Computed values

## α-Al2O3, La–Ge complex (La_Al–Ge_Al), charge 0, spin 1/2, about C1 symmetry, nucleus: La with 9 O at 2.14 to 2.88 Å, part of the defect, 3.31 Å from the atom with the most spin
HSE06 results
remark: this charge is never the stable one; the isotropic part lacks core polarization
principal ¹³⁹La hyperfine value (smallest in size): -1.38 MHz
principal ¹³⁹La hyperfine value (middle in size): -2.19 MHz
principal ¹³⁹La hyperfine value (largest in size): -2.52 MHz

## hexagonal La2O3 (space group P-3m1), vacancy–Hf complex (Va_O–Hf_La), charge 0, spin 1/2, on the O site with 4 La at a mean 2.39 Å, about Cs symmetry, nucleus: La with 6 O at 2.37 to 2.79 Å, with the most spin, mean of 2 alike
HSE06 results
remark: hardly checked against measurements for such a metal; this charge is never the stable one; the orbital term is left out, and may be large; the isotropic part lacks core polarization
principal ¹³⁹La hyperfine value (smallest in size): 11.7 MHz
principal ¹³⁹La hyperfine value (middle in size): 28.4 MHz
principal ¹³⁹La hyperfine value (largest in size): 31.2 MHz